Simulation summary

Task: estimate the DFT (PBE) result for Na₃Cl₂Br (space group P6̄m2) (remark: without LO-TO splitting).
Answer: ω_max(Γ) 233 1/cm

Task: estimate the DFT (PBEsol) result for the (112̄0) face of Ga₄AlAs₅ (space group Cm) (4.0 Å thick film).
Answer: specific surface energy 0.58 J m-2

Task: estimate the BLYP result for the (0 1 0) face of Ga₃As₂Sb (space group Cc) (7.1 Å thick film) (remark: doubtful: it includes the strain energy of another functional's geometry).
Answer: specific surface energy 0.29 J m-2

Task: estimate the DFT (PBE) result for the (1 1 0) face of CoAgAl₂ (space group P4/mmm) (6.1 Å thick film).
Answer: magnetization M 0.15 μB per atom

Q: What does DFT (PBEsol) give for the (100) surface of MgAlB4 (space group Immm) (4.6 Å film)?
A: The density of states within about 0.2 eV of the Fermi energy is 0.361 states/eV per atom.

Task: estimate the PET-MAD-S 1.6 (machine-learned potential) result for a neutral niobium-on-titanium antisite defect in TiNbAl₆ (space group Cmmm) (48-atom cell, chemical potentials of the pure elements).
Answer: E_f -0.16 eV

Q: What does r2SCAN+rVV10 give for Cr substituting for Pt in SnPtSe4 (space group P-3m1) (1 in 4)?
A: The density of states within about 0.4 eV of the Fermi energy is 0.208 states/eV per atom, the spin polarization near E_F is 11.21 %, the total magnetization of the cell is 2.758 μB and the highest spin magnetic moment among all atomic sites is 2.944 μB.

Q: What does HSE06 hybrid DFT give for a tantalum atom occupying a hafnium lattice site in t-hafnium(IV) oxide (on 1 of 8 sublattice sites)?
A: The calculated width of the largest electronic gap close to E_F is 3.955 eV, the calculated E_gap (HOMO-LUMO) is 1.461 eV, the total magnetization of the cell is 1 μB and the highest spin magnetic moment among all atomic sites is 0.744 μB.
In experiments on undoped HfO2 (phase not stated), the band gap is 5.9 eV.